Computed values

[HSE06] α-Al2O3 (R-3c, rhombohedral), Y_Al defect, charge +1, spin 1/2, about C1 symmetry, nucleus: Al with 6 O at 1.84 to 1.98 Å, 1.88 Å from the atom with the most spin (remark: the isotropic part lacks core polarization): smallest-magnitude principal component of A(²⁷Al) = -15.8 MHz, intermediate-magnitude principal value of the ²⁷Al hyperfine tensor = -18.2 MHz, largest-magnitude principal value of the ²⁷Al hyperfine tensor = -18.8 MHz